DFT results

hexagonal Mg₆AlSn (P6̄m2, No. 187), Cd_Mg center (site 2 of 2), on 1 of 18 sublattice sites / SevenNet-0 (machine-learned potential) / substitution energy: -0.01 eV
TaWS4 (P-6m2), V substituting for Ta, under +1% of biaxial strain in the (0001) plane, 1 in 4 / PBE+D3(BJ) / substitution energy: 0.57 eV